Relaxed structures from a DFT study of the gas-phase protolysis Ga(CH3)2Cl + HCl → Ga(CH3)Cl2 + CH4

They can include metastable forms and fragments. Learned potentials proposed many of the starting structures.

A free molecule (1 C, 2 Cl, 1 Ga and 3 H atoms, singlet), relaxed in ωB97X-D3(BJ):
7
pbc="F F F"
Ga 0.524 -0.766 -0.108
C -0.554 0.832 0.103
H -0.501 1.177 1.146
H -0.205 1.631 -0.565
H -1.605 0.599 -0.123
Cl 2.146 -0.933 -1.483
Cl 0.195 -2.541 1.03
